{"compound": "Sc2CBi", "space_group": "P63/mmc, hexagonal", "method": "r²SCAN, from the optical spectrum", "plasma frequency of the Drude term [eV]": 4.34}
{"compound": "Sr4Ag3Zn", "space_group": "Pmm2, orthorhombic", "method": "r²SCAN, from the optical spectrum", "plasma frequency of the Drude term [eV]": 3.65}
{"compound": "CaCu6Ge2", "space_group": "P4/mmm, tetragonal", "method": "r²SCAN, from the optical spectrum", "plasma frequency of the Drude term [eV]": 5.71}
{"compound": "D022-TiGa3", "method": "r²SCAN, from the optical spectrum", "plasma frequency of the Drude term [eV]": 4.82}